Simulation summary

half-Heusler ScAuSn (space group F-43m)
functional: r²SCAN+rVV10
electron effective mass m*: 0.53 m_e

BeGeN2 (space group P-4m2)
functional: r2SCAN meta-GGA
electron effective mass m*: 0.41 m_e

spinel cadmium indium selenide (space group Fd-3m, no. 227)
functional: r2SCAN meta-GGA
electron effective mass m*: 0.08 m_e
measured: CdIn2Se4 (phase not stated): electron mass 0.15 m_e (approximate, thermoelectric power)

Li2BaP2 (space group I4/mmm)
functional: r²SCAN+rVV10, without spin-orbit coupling
electron effective mass m*: 0.43 m_e

caesium silver antimony chloride double perovskite
functional: r2SCAN meta-GGA
electron effective mass m*: 0.37 m_e

tetragonal cuprous aluminum tetrabromide (space group P-42c, no. 112)
functional: r²SCAN+rVV10
electron effective mass m*: 0.33 m_e

α-lithium gallium oxide (space group R-3m, no. 166)
functional: r2SCAN meta-GGA
electron effective mass m*: 0.43 m_e

trigonal scandium tellurate (space group P-31m, no. 162)
functional: r2SCAN meta-GGA
electron effective mass m*: 1.02 m_e